{"formula": "Rb₄IrO₄", "sg": "C2/m, no. 12", "case": "(201̄)-oriented surface, slab: large", "xc": "DFT (r2SCAN)", "r2SCAN Ead(OH) [eV]": -0.21, "r2SCAN Ead(OOH) [eV]": 2.73, "r2SCAN adsorption energy difference (OH minus OOH) [eV]": -2.95}
{"formula": "CaPd3O4", "sg": "Pm-3n", "case": "(211) surface, slab: large", "xc": "DFT (r2SCAN)", "r2SCAN Ead(OH) [eV]": -0.57}
{"formula": "Nd₂Ni₂Ag", "sg": "Cmmm, no. 65", "case": "(010)-oriented surface", "xc": "DFT (r2SCAN)", "r2SCAN Ead(OH) [eV]": -1.81, "r²SCAN adsorption energy of Cl [eV]": -2.76, "difference in adsorption energy (Cl minus OH) at the r2SCAN level [eV]": -0.95}
{"formula": "sylvanite (AgAuTe₄)", "case": "(010)-oriented surface, slab: large", "xc": "DFT (r2SCAN)", "r2SCAN Ead(OH) [eV]": 1.18, "r2SCAN Ead(OOH) [eV]": 4.57, "r2SCAN adsorption energy difference (OH minus OOH) [eV]": -3.398}